aqueous half-reaction [SnF2(OH)2(H2O)2] + 2 H⁺ + 2 e⁻ ⇌ [SnF2(H2O)] + 3 H2O by PBE0-D3(BJ)/SMD//B3LYP-D4 with 12 explicit outer waters (remark: the method's mean absolute error on like measurements is 0.19 V) => standard reduction potential vs SHE 0.28 V
the aqueous half-reaction [Ce(HO2)2(H2O)5]²⁺ + e⁻ ⇌ [Ce(HO2)2(H2O)5]⁺, ligand, in any protonation state: peroxide by r²SCAN-D4/SMD//B3LYP-D4 with 12 explicit outer waters (remark: the method's mean absolute error on like measurements is 0.30 V; Ce's f orbital was held fixed, which can move it by several kJ/mol) => standard reduction potential vs SHE 0.13 V
aqueous half-reaction [MoOF4(HF)] + e⁻ ⇌ [MoF5(OH)]⁻ by LC-ωPBE-D3(BJ)/SMD//B3LYP-D4 with no outer waters and a literature proton hydration energy (remark: the same calculation in ωB97M-V/SMD missed its lab check; the method's mean absolute error on like measurements is 0.44 V) => standard reduction potential vs SHE 1.01 V
the aqueous half-reaction [Ni(OH)2(H2O)4]⁺ + H⁺ + e⁻ ⇌ [Ni(OH)(H2O)5]⁺ by PBE0-D3(BJ)/SMD//B3LYP-D4 with 12 explicit outer waters (remark: the method's mean absolute error on like measurements is 0.19 V) => standard reduction potential vs SHE 2.43 V
aqueous half-reaction [VOF4(OH)]²⁻ + H⁺ + e⁻ ⇌ [VOF4]²⁻ + H2O by LC-ωPBE-D3(BJ)/SMD//B3LYP-D4 with no outer waters (remark: the same calculation in ωB97M-V/SMD missed its lab check; the method's mean absolute error on like measurements is 0.44 V) => standard reduction potential vs SHE 1.61 V
aqueous half-reaction [AsO(OH)3] + 2 e⁻ ⇌ [AsO2(OH)]²⁻ + H2O by ωB97M-V/SMD//B3LYP-D4 with 12 explicit outer waters plus a DLPNO-CCSD(T) correction found without them (remark: the method's mean absolute error on like measurements is 0.09 V) => standard reduction potential vs SHE -0.21 V
aqueous half-reaction [Au(C2O4)(H2O)2]⁺ + 2 e⁻ ⇌ [Au(C2O4)(H2O)]⁻ + H2O, ligand, in any protonation state: oxalate by ωB97M-V/C-PCM//B3LYP-D4 with no outer waters and a literature proton hydration energy (remark: the same calculation in ωB97M-V/SMD missed its lab check) => standard reduction potential vs SHE 1.68 V
aqueous half-reaction [Pd(OH)2(H2O)4]²⁺ + 2 e⁻ ⇌ [Pd(OH)2(H2O)2] + 2 H2O by ωB97M-V/SMD//B3LYP-D4 with 12 explicit outer waters (remark: the method's mean absolute error on like measurements is 0.19 V; a structure keeps a stray imaginary mode) => standard reduction potential vs SHE 1.50 V